Crystal & Symmetry & Case & Functional & Remark & Surface energy per unit area [J/m2] \\
\hline
Cd2Zn3S5 & Cm, #8 & (010) slab, 3.9 Å thick & SevenNet-l3i5 (machine-learned potential) & - & 0.3 \\
monoclinic V6C5 & C2/m & (110) surface, 8.4 Å film & vdW-DF2 & doubtful: it includes the strain energy of another functional's geometry & 2.4 \\
In2AsSb & Pmc21, #26 & (110) slab, 3.9 Å thick & DFT-r2SCAN & - & 0.4 \\
TaNi6Cu5 & P2/m & (001) surface, 12.2 Å film & DFT-PBEsol & - & 1.9 \\